Sr2Mg14Cd3 (R-3m)
functional: DFT (r2SCAN)
enthalpy of formation: -0.13 eV per atom